Q: What does B2GP-PLYP-D3(BJ)//ωB97X-D3(BJ) give for the gas-phase dissociative electron attachment e⁻ + IrCl(PF3)2 → IrCl(PF3) + PF3⁻ (remark: not checked against measurements; includes a large, rough spin-orbit shift)?
A: The 0 K thermochemical threshold energy is 3.25 eV.

Task: estimate the B3LYP-D4/C-PCM result for the second transition state in the aqueous cleavage of the Si-H bond of Si(OSiH3)3-H (a cluster model of silicon's native oxide) by NH3 (3 further explicit waters, etchant at 1 mol/L, associative path; at this point: Si-H breaks and 3 H transfers).
Answer: Si-H bond distance (bond to the leaving group) 1.646 angstrom and magnitude of the imaginary frequency ν‡ 873 cm^-1

Task: estimate the HSE06 ΔSCF on r²SCAN+rVV10 geometries result for a surface O atom (bonded to Si, and to Hf of the adsorbate; level with the adsorbate-free surface's top heavy atom; one of 2 alike) beside the adsorbed product of the step O-H* + O-Hf(NEtMe)3* → (O)2Hf(NEtMe)2* + HNEtMe (earlier: Hf(NEtMe)4 binds at O-H and loses NEtMe as HNEtMe) on α-cristobalite SiO2(101) with 4.9 single silanols per nm² (coverage 0.61 per nm²) (remark: its lab check passed, but had no case like this; the product may have lower forms).
Answer: O 1s XPS binding energy referred to the vacuum level of the surface before adsorption and calibrated to a single measured peak 536.96 eV and O 1s core-level shift with respect to the substrate line -0.99 eV

Q: What does r²SCAN+rVV10 give for the reaction N-SiH2(NEt2)* + H → N-SiH2(NEtCHMe)* + H2 (hydrogen abstraction by a radical; following N-H* + SiH2(NEt2)2 → N-SiH2(NEt2)* + HNEt2; the grafted Si is bonded to one NH of the surface) on (0001) surface of β-Si3N4 covered by 6.0 NH2 and 6.0 NH per nm² (1.50 nm² cell) (remark: not checked against measurements)?
A: The binding energy before reaction (negative if bound) is -0.10 eV, the energy of reaction between isolated reactants and isolated products is -0.66 eV, the product-complex energy relative to the separated reactants (products adsorbed, not yet desorbed) is -0.71 eV and the energy of desorption of the gaseous product is 0.04 eV.

Task: estimate the rev-vdW-DF2 result for the elementary step CH3NC* → CH2NC* + H* at the Al/Rh-terminated (110) surface of RhAl (remark: the barrier may be too low, as DFT didn't follow the whole path).
Answer: length of the breaking C-H bond in the transition state 2.21 angstrom, absolute value of the transition-state imaginary frequency, frozen slab 99 cm^-1, net Bader charge of the adsorbate at the transition state -0.39 e and E_ZPE(TS) − E_ZPE(IS) -0.21 eV

Q: What does optB88-vdW//rev-vdW-DF2 give for the reaction Ir(EtCp)(cod)* + O* → Ir(cyclo[C(CHCH3)CHCHCHCH])(cod)* + OH* on Ir(111) (cod: 1,5-cyclooctadiene) (remark: this method puts whole depositions too far uphill)?
A: The ΔrE for separately adsorbed species is -2.45 eV.

Q: What does HSE06 on r²SCAN geometries give for a Ga atom (bonded to 4 O; 3.32 Å from the defect) at an O vacancy (charge 0; the missing O was bonded to 1 In and 2 Ga; nearest metals Ga at 1.6 Å, Ga at 1.7 Å, In at 2.0 Å, Ga at 3.0 Å and Ga at 3.3 Å) in amorphous oxide with a metal composition of In:Ga:Zn = 1:4:1 (remark: such values missed their lab check; a learned potential made the glass)?
A: The NQCC C_Q for Ga-71 is -18.1 MHz.

Q: What does PBEsol ΔSCF on r²SCAN+rVV10 geometries give for a C atom (bonded to H, 2 C and Pt; one of 3 alike) of intact adsorbed Pt(MeCp)Me3 on bare α-Al2O3(0001) (coverage 0.73 per nm²) (remark: its lab check passed, but had no case like this)?
A: The C 1s XPS binding energy referred to the vacuum level of the surface before adsorption and calibrated to a single measured peak is 290.21 eV.

Task: estimate the r²SCAN result for wurtzite ZnO with Mg on 50% of the cation sites ((0001) film at 0% biaxial strain, one quasi-random Zn24Mg24O48 cell) (remark: not checked against measurements).
Answer: kt² 14.7 %

Task: estimate the scalar-relativistic Hartree-Fock result for an isolated pair of neutral Kr atoms (lowest electronic state found, relative to the separate atoms) (remark: the same calculation in r2SCAN missed its lab check on noble gases' repulsion below 80 eV).
Answer: interatomic potential energy U(r) at r = 2.2 Å 5.416 eV, interatomic potential energy U(r) at r = 2.4 Å 2.985 eV, interatomic potential energy U(r) at r = 2.6 Å 1.625 eV, interatomic potential energy U(r) at r = 2.8 Å 0.874 eV, interatomic potential energy U(r) at r = 3 Å 0.466 eV and interatomic potential energy U(r) at r = 3.25 Å 0.209 eV

Task: estimate the HSE06 (partly with r²SCAN force constants) + T-matrix and Boltzmann transport result for Rh_Si in diamond cubic silicon (charge +1, no free-carrier scattering, 1e20 defects/cm³) (remark: the same calculation in r2SCAN missed its lab check on dopants that give free carriers; from a small supercell, whose images affect the defect strongly).
Answer: phonon heat conductivity at a temperature of 200 K 113 W/m-K, phonon heat conductivity at a temperature of 400 K 63.3 W/m-K and phonon heat conductivity at a temperature of 600 K 45.2 W/m-K

Q: What does rev-vdW-DF2 give for CH2CC adsorbed on the N-terminated (10-11) surface of ε-TaN?
A: The net atoms-in-molecules (AIM) charge of the adsorbate is -1.46 e, the adsorption-induced work function change at a coverage of one adsorbate per 1.12 nm² is 0.26 eV and the harmonic ν_max of the adsorbate is 3046 cm^-1.

Task: estimate the GGA-PBEsol result for fcc-Cu(111)/N/fcc-Cu(111) with an interfacial N areal density of 7.5 nm⁻² (listed from the bottom up, close-packed rows parallel, the two leads twinned) (remark: the same calculation in r2SCAN missed its lab check; an idealized interface; the parted faces rebuild; a lower structure may exist).
Answer: W_sep,min 2.48 J m-2

Task: estimate the r²SCAN+rVV10//rev-vdW-DF2 result for the reaction CH2CCH2* + O* → CH2CCH* + OH* on the Mo(321) surface (remark: the same calculation in rev-vdW-DF2 missed its lab check).
Answer: barrier height from the separately adsorbed reactants 1.19 eV

Q: What does r²SCAN give for an O atom (bonded to 2 In and 2 Zn; to 2 In and 1 Zn without the defect; 3.15 Å from the defect) at an O vacancy holding one H (charge -1; as H on metal; the missing O was bonded to 2 In and 2 Zn; nearest metals In at 1.7 Å, Zn at 1.9 Å, Zn at 2.0 Å, Zn at 2.6 Å and Zn at 3.3 Å) in amorphous oxide with a metal composition of In:Ga:Zn = 1:1:2 (remark: not checked against measurements; a learned potential made the glass; it may ionize in a larger cell; metals trap two of the electrons, and in HSE06 such forms are almost never as stable as charge +1; includes a lasting rearrangement of the glass; without the cell's charged background, about 0.2 eV higher per unit of positive charge; with the core hole its sign may differ)?
A: The O 1s XPS binding energy shift (initial-state approximation) referenced to the mean of all O sites in the defect-free film is -0.10 eV and the ΔEB(O 1s, initial state) with respect to the same site in the defect-free cell is 0.52 eV.

Task: estimate the ωB97M-V//ωB97X-D3(BJ) result for the dissociation of gas-phase Ge(CF3)⁻ into Ge and CF3⁻ (remark: not checked against measurements; an atom's spin-orbit lowering may be too small).
Answer: 0 K dissociation energy 2.48 eV

Task: estimate the HSE06 on r²SCAN geometries result for an O atom (bonded to 3 In; 2.69 Å from the defect) at an O vacancy holding two H (charge 0; as two H on metals; the missing O was bonded to 2 In and 1 Ga; nearest metals Ga at 1.8 Å, In at 2.3 Å, Zn at 2.8 Å, In at 2.9 Å and Zn at 3.5 Å) in amorphous InGaZnO4 (cooled at 270 K/ps) (remark: such values missed their lab check; a learned potential made the glass; includes a lasting rearrangement of the glass).
Answer: C_Q (e²qQ/h) of ¹⁷O 5.92 MHz

Task: estimate the r²SCAN result for a free-standing (100) slab, 2.28 nm thick, of rhodium (Fm-3m) (12 atomic layers, 300 K, current along [001]) (remark: not checked against measurements).
Answer: ballistic conductance per unit width at E − EF = -0.2 eV 53.9 G₀/nm, ballistic conductance per unit width at E − EF = -0.1 eV 55.4 G₀/nm, ballistic conductance per unit width at E − EF = +0.1 eV 54.7 G₀/nm and ballistic conductance per unit width at E − EF = +0.2 eV 55.5 G₀/nm

Task: estimate the DD-RSH-CAM result for Be_Al in ordered Sc0.125Al0.875N (Cm) (an ordered alloy, on the 2a site with 4 N neighbours at a mean 1.91 Å) (remark: this method missed its lab check on levels).
Answer: zero-phonon line for electron capture in charge state 0 3.95 eV, reorganization energy for electron capture by the q = 0 defect 0.85 eV, average phonon energy for electron capture in charge state 0 75 meV, lower bound on the Huang–Rhys factor S for electron capture in charge state 0 11.4, classical barrier height Eb for radiationless electron capture at defect charge 0 2.81 eV and Eem (radiative e⁻ capture, initial charge 0) 3.10 eV

Task: estimate the HISS result for a Si dangling bond (backed by one Ge, one O and one Si) near the interface of HfO2/SiO2 on Si0.5Ge0.5(001) strained to Si (0.4 Å into the Si0.5Ge0.5 from interface 4, the lower (001) face of Si0.5Ge0.5 against SiO2, total charge +1, reaction: Si-H + H on an anion → bare Si + H2) (remark: one path at one site in one model; the reactants have a lower arrangement; the same calculation in HSE06 missed its lab check).
Answer: energy of the reaction's starting state measured from an isolated uncharged dangling bond, H2 in vacuum and a hole at the Si0.5Ge0.5 valence-band top -0.36 eV

Task: estimate the ωB97X-D3(BJ) result for gaseous CrMe (name: methylchromium).
Answer: Hirshfeld charge on Cr 0.29 e, charge on the methyl ligand from Hirshfeld population analysis -0.29 e, Hirshfeld spin on Cr 4.98 and net Hirshfeld spin population (α − β) on Me 0.02

Q: What does harmonic transition-state theory on RPBE//rev-vdW-DF2 give for the reaction SiH3SiH2SiH2* → SiH3SiH2* + SiH2* on Co/Si-terminated CoSi(100) (remark: only an estimate, as no saddle converged)?
A: The log10 kb (s⁻¹ per site, unit coverages) at 300 °C is 8.4.

Q: What does RPBE-D3//r²SCAN+rVV10 give for AlMe3 adsorbed on bare amorphous HfO2 (coverage 0.84 per nm², intact) (remark: not checked against measurements; one small patch, and a learned potential made the glass; counts from the monomer, though the vapour can be largely dimers)?
A: The energy of adsorption, negative when adsorption is favorable is -1.89 eV.

Task: estimate the r²SCAN + a wind-force scattering model result for the exchange of a solute Re atom with a neighboring Ta vacancy in tantalum (Im-3m) (2.86 Å jump with fractional vector 0.5, 0.5, 0.5) (remark: this method missed its lab check; its sign is often wrong in transition metals).
Answer: electron-wind coefficient K = Z*_wind ρ for current along the jump (negative for a push along the electron flow) 104 micro-ohm cm